Simulation summary

Crystal & Symmetry & System & Method & Remark & Result \\
\hline
wurtzite GaN alloyed with Er at 8.33% of the cation sites & - & zero pressure, one Ga$_{44}$Er$_{4}$N$_{48}$ SQS & DFT (PBEsol) & not checked against measurements & longitudinal sound speed along c at open circuit 7.12 km/s \\
Al(CH$_{3}$)Br(a) → AlBr(a) + CH$_{3}$(a) on the molybdenum (111) surface & - & - & rev-vdW-DF2 & - & Al-C distance in the transition state (breaking bond) 3.63 Å; magnitude of the transition state's imaginary frequency (rigid slab) 118 cm-1; net Bader charge on the adsorbate in the transition state -0.32 e; zero-point correction to the forward barrier -0.04 eV \\
polar orthorhombic ZrO$_{2}$ with both Si substitution (3.12% of cation sites) and uncompensated O-site vacancies (1.56% of O sites) & - & zero pressure, one Zr$_{31}$SiO$_{63}$ SQS & r2SCAN+rVV10 & - & effective coordination number of Si 5.2; mean bond length of Si 1.798 Å; effective coordination number of Zr 6.6; mean bond length of Zr 2.142 Å; effective coordination number of O 3.3; mean bond length of O 2.119 Å \\
pristine Co(0001) & - & reaction BuPO3H2 → C4H10O3P* + H* (by C-H scission; BuPO3H2 = butylphosphonic acid), lateral cell area: 1.47 nm² & RPBE//r2SCAN+rVV10 & not checked against measurements & reaction energy (from the separated reactants to the adsorbed products) 0.96 eV \\
otherwise Cl-covered Si(001)-2×1 & - & reaction SiF4(g) → SiF3* + F* (dissociative adsorption) at the two atoms of one dimer (bare Si and bare Si), 2.36 nm² cell & HSE06-D3(BJ)//r2SCAN+rVV10 & r2SCAN+rVV10 missed its lab check on barriers & activation barrier (from the adsorbed state) 0.47 eV; transition-state energy (relative to the separated reactants) 0.11 eV; reverse barrier 1.92 eV; overall barrier (largest rise from any state to a later one) 0.47 eV \\
α-cristobalite SiO$_{2}$(101) surface with 4.9 single silanol groups per nm² & - & surface O atom (bonded to H and Si, and to Ge of the adsorbate; donating an H bond to O; level with the adsorbate-free surface's top heavy atom) beside intact adsorbed GeCl2, coverage 0.61 × 10¹⁴ cm⁻² & r2SCAN+rVV10 & - & bond length O-H 0.98 Å; bond length O-Si 1.67 Å; bond length O-Ge (to the adsorbate) 2.15 Å; hydrogen-bond length from H to its acceptor (donated to O) 2.14 Å \\
GaN(0001) with 75% of the surface Ga atoms terminated by OH and 25% by H$_{2}$O, after replacement of 8.6 OH/nm² with Cl & - & removal of one surface atom as GaCl3(g), lateral cell area of 1.05 nm² & r2SCAN+rVV10 & not checked against measurements; a rebuilt layer, which a real surface needn't reach; an upper bound; the polar slab has an unscreened field; the starting surface has a lower form & removal energy (at the easiest site found, with any ligands taken from the surface) 3.15 eV \\
reactant complex of the gas-phase reaction HfCp2Cl2 + SiH3NHSiH3 → Hf(N(SiH3)2)CpCl2 + CpH & - & singlet; second reactant: a molecular model of an imide bridge; surface modeled: silicon nitride & PBE0-D3(BJ)//ωB97X-D3(BJ) & not checked against measurements & enthalpy at 298 K relative to the separated reactants -29.8 kJ/mol \\
amorphous form of InGaZnO$_{4}$ & - & In atom (bonded to 5 O and 1 H; to 6 O without the defect; 1.85 Å from the defect) at interstitial H (charge -1; as H on metal; nearest metals Zn at 1.7 Å, In at 1.8 Å, Ga at 2.9 Å, Zn at 3.0 Å and In at 3.2 Å) & DFT (r2SCAN) & not checked against measurements; a learned potential made the glass; usually not the lowest form at this charge; includes a lasting rearrangement of the glass; without the cell's charged background, about 0.2 eV higher per unit of positive charge; with the core hole its sign may differ & initial-state In 1s binding-energy shift (relative to its element's mean in the defect-free film) -0.25 eV; initial-state In 1s binding-energy shift (relative to the same atom without the defect) -0.21 eV \\
amorphous TiO2 with 4.1 OH per nm² & - & acetic acid adsorbed, 1.46 nm² cell & optB88-vdW//r2SCAN+rVV10 & not checked against measurements; one patch of a glass that a learned potential made & molecular adsorption energy (negative if bound) -1.28 eV \\
amorphous Al2O3 with 7.2 OH per nm² & - & reaction [C2H3O2]* + AlMe2(OiPr) → Me* + [C2H3O2]AlMe(OiPr)* (AlMe2(OiPr) = isopropoxodimethylaluminium) at a full inhibitor layer of acetic acid (bound by AcOH + OH* → C2H3O2* + H2O; 5.4 per nm²), less one molecule per cell,, 1.11 nm² cell & r2SCAN+rVV10 & an unconfirmed saddle; one patch of a glass that a learned potential made; the reference layer relaxed to a lower form; the slab has a lower form & Bader charge of the reacting O atom at the transition state -1.48 e; Bader charge of the reacting C atom at the transition state -0.78 e \\
the reaction CH3C(CH3)O* → CH3CCH3* + O* on Al-terminated γ-TiAl(110) & - & - & rev-vdW-DF2 & this method missed its lab check & activation barrier from the adsorbed reactant 0.24 eV; energy of the transition state relative to the gas-phase reactant -1.33 eV \\
transition state of the gas-phase reaction Al(CH3CH(CH3)O)(CH3)2 + cyclo[NHSiH2NHSiH2] → Al(cyclo[NSiH2NHSiH2])(CH3)2 + CH3CH(CH3)OH & - & singlet path; second reactant: a molecular model of a silazane ring of two Si; surface modeled: silicon nitride & ωB97X-D3(BJ) & - & magnitude of the imaginary frequency 1212 cm-1; total Hirshfeld charge on the first reactant's atoms -0.02 e \\
Al at the Σ3 (112)[1-10] symmetric tilt grain boundary in fcc Cu & - & 1.6 solute atoms per nm² & DFT (r2SCAN) & this method missed its lab check & segregation energy from its most stable site in bulk Cu (negative if bound) (most stable site) -0.09 eV \\
AlMe2(OiPr) adsorbed on bare Ta(110) & - & adsorbed as the whole molecule, 0.81 per square nanometre & r2SCAN+rVV10 & at best metastable, as a reacted form is lower in r2SCAN+rVV10 & net Bader charge on the adsorbate -0.57 e; work function change on adsorption -0.86 eV \\
CuAl$_{2}$ & I4/mcm & randomly placed Cu atoms on Al sites, concentration 4% on the aluminum sublattice, 2.9 per 100 sites overall, frozen ions, orientationally averaged & r2SCAN + Kubo-Greenwood on PBEsol geometries & not checked against measurements & residual resistivity 6.6 μΩ cm; residual resistivity per defect concentration 2.3 μΩ cm per % of sites \\
monoclinic As$_{2}$Se$_{3}$ & - & substitutional chlorine on the selenium site (ClSe), at the 4e position coordinated by 2 As atoms, mean bond length 2.41 Å, using elemental reservoirs & r2SCAN+rVV10 with HSE06 band edges & not checked against measurements & formation energy with Fermi level in mid gap -0.02 eV; most stable charge with Fermi level in mid gap 0.00 e \\
amorphous InGaZnO_x (In/Ga/Zn molar ratio 1/1/2) & - & Zn atom (bonded to 5 O at 1.98 to 2.12 Å), no defects, quench #6 & DFT (r2SCAN) & such values missed their lab check; a learned potential made the glass & quadrupole coupling C_Q of ⁶⁷Zn 24.2 MHz; field-gradient asymmetry η 0.54 \\
(100) 180° domain wall in tetragonal Pb$_{0.833}$Ca$_{0.167}$TiO$_{3}$ & - & single random configuration of 180 sites & PBEsol on r2SCAN+rVV10 geometries & not checked against measurements & wall energy 220 mJ/m²; mean barrier for the wall to move one step, held flat 175 mJ/m² \\
TaSi$_{2}$ & P6$_{2}$22 & vacancy-assisted tungsten migration, Ta-site substitutional–vacancy pair, vacancy also on the Ta site & RPBE on r2SCAN geometries & the same calculation in r2SCAN missed its lab check; a lower path may be missing & activation energy of diffusion at a fixed vacancy concentration 5.30 eV \\
hydroxylated monoclinic HfO$_{2}$($\bar{1}$11) bearing 2.3 μ1-OH, 2.3 bridging OH and 2.3 H$_{2}$O per nm² & - & etch step *Hf + *OH + HF(g) + NH3(g) → *Hf-F + H2O(g) + NH3(g) (HF turning OH into H2O, with NH3 as the proton's relay), lateral cell area of 1.31 nm² & r2SCAN+rVV10 & not checked against measurements & co-adsorption energy of both molecules before reaction (negative if bound) -2.19 eV; reaction energy (from the separated reactants to the separated products) -0.29 eV; reaction energy (from the separated reactants to the separated products, at the best site found) -0.50 eV \\
gas-phase dissociative ionization e⁻ + Fe(chd)(CO)2 → Fe(CO)2⁺ + chd + 2 e⁻ & - & chd: 1,3-cyclohexadiene & PBE0-D3(BJ)//ωB97X-D3(BJ) & not checked against measurements; a ground state's spin is unsure & thermochemical threshold energy at 0 K 8.20 eV \\
amorphous InGaZnO_x (In/Ga/Zn molar ratio 1/4/1) & - & O atom (neighbours Ga at 1.83 Å (which has 4 O), Ga at 1.89 Å (4 O), Ga at 1.92 Å (4 O); 2.22 Å from the defect) at an O vacancy (charge +2; the missing O was bonded to 3 Ga; nearest metals Ga at 2.0 Å, Ga at 2.1 Å, Ga at 2.2 Å, Ga at 2.9 Å and Ga at 3.5 Å) & HSE06 on r2SCAN geometries & such values missed their lab check; a learned potential made the glass; includes a lasting rearrangement of the glass & quadrupole coupling C_Q of ¹⁷O 6.84 MHz; field-gradient asymmetry η 0.21 \\
the gas-phase dissociative electron attachment e⁻ + ReBr3 → ReBr2⁻ + Br & - & - & B2GP-PLYP-D3(BJ)//ωB97X-D3(BJ) & not checked against measurements & thermochemical threshold energy at 0 K 0.50 eV \\